Calculated properties

LiGaSe2 (space group Pna21) was studied in HSE06@PBE, where its calculated largest energy gap near the Fermi level equals 3.056 eV and its calculated HOMO-LUMO gap equals 3.056 eV. As measured, it has a band gap of 3.65 eV (single crystal, 298 K).
Within hybrid DFT (HSE06), O substituting for F in CaCrF4 (space group I4/mcm) (1 in 16) is found to have a calculated largest energy gap near the Fermi level of 2.820 eV, a calculated HOMO-LUMO gap of 2.820 eV, a net spin magnetisation per cell of 15 μB and a maximum local spin moment of 3.724 μB.
Within PBE+D3(BJ), ordered GaSe0.75S0.25 (space group P3m1) ((0001) biaxial strain, ε_∥ = -2.4%) is found to have a calculated largest energy gap near the Fermi level of 1.363 eV and a calculated HOMO-LUMO gap of 1.363 eV.
kesterite-type SnZnCu2S4 was studied in DFT (PBEsol), where its calculated largest energy gap near the Fermi level equals 0.370 eV.
Within DFT (PBE), BaSrTi2O6 (barium strontium titanium oxide) (space group R3m) is found to have a calculated largest energy gap near the Fermi level of 2.119 eV and a calculated HOMO-LUMO gap of 2.119 eV. In experiments on Ba0.5Sr0.5TiO3 (alloy, Pm-3m), the optical gap is 3.2 eV (film, spin-coated at 8000 rpm on Si, annealed at 850 C, Tauc plot from reflectance).
Ca4PSbO (space group I4mm) was studied in HSE06@PBE, where its calculated largest energy gap near the Fermi level equals 1.966 eV and its calculated HOMO-LUMO gap equals 1.966 eV.
Within DFT (PBEsol), a Ga substitutional on Ge in ordered Ge0.125Si0.875 (space group R3m) (in-plane biaxial strain of +1%, (0001) orientation (pseudocubic {111}), 1-in-4 substitution) is found to have a calculated largest energy gap near the Fermi level of 0.218 eV and a calculated HOMO-LUMO gap of 0.000 eV.
Within rVV10, a Sb substitutional on Te (site 4 of 7) in Mo3WSeTe7 (space group P3m1) (dopant: Sb, 4.76%) is found to have a calculated largest energy gap near the Fermi level of 0.535 eV and a calculated HOMO-LUMO gap of 0.000 eV.
Within DFT (PBE), HfGeO4 (space group Cmmm) is found to have a calculated largest energy gap near the Fermi level of 1.500 eV and a calculated HOMO-LUMO gap of 1.500 eV.
Within DFT (r2SCAN), Zn9Te8Cl (space group Cm) (middle pair) is found to have a calculated largest energy gap near the Fermi level of 1.524 eV and a calculated HOMO-LUMO gap of 0.000 eV.
O substituting for N (site 1 of 2) in CaCd2C3N6 (space group C2/m) (16.7% O) was studied in DFT (PBEsol), where its calculated largest energy gap near the Fermi level equals 1.887 eV and its calculated HOMO-LUMO gap equals 0.000 eV.
A neutral Cd-on-Zn antisite (next to 4 S) in CdZn2S2Se (space group Imm2) (30-atom cell) was studied in HSE06@PBE, where its calculated largest energy gap near the Fermi level equals 2.237 eV and its calculated HOMO-LUMO gap equals 2.237 eV.
A neutral Li interstitial in 2H-SiC (space group P63mc) (36-atom cell) was studied in rev-vdW-DF2, where its calculated largest energy gap near the Fermi level equals 2.402 eV and its calculated HOMO-LUMO gap equals 0.000 eV. When undoped SiC (2H, P63mc) is measured, the band gap is 3.2 eV.
Neutral Te on the Sn site in ZnSnSeTe (space group R3m) (supercell size: 28 atoms) was studied in PBE+D3(BJ), where its calculated largest energy gap near the Fermi level equals 0.203 eV and its calculated HOMO-LUMO gap equals 0.203 eV.
A Ge substitutional on Ga in InGaO3 (indium gallium oxide) (space group P63/mmc) (dopant: Ge, 16.7%) was studied in DFT (r2SCAN), where its calculated largest energy gap near the Fermi level equals 1.854 eV and its calculated HOMO-LUMO gap equals 0.000 eV. Experiment gives undoped InGaO3 (β-Ga2O3 type, C2/m) a band gap of 3.3 eV (approximate).
A Cd substitutional on Fe in KFeSe2 (potassium iron selenide) (space group C2/c) (on 1 of 8 sublattice sites) was studied in DFT (PBE), where its calculated largest energy gap near the Fermi level equals 0.233 eV and its calculated HOMO-LUMO gap equals 0.000 eV.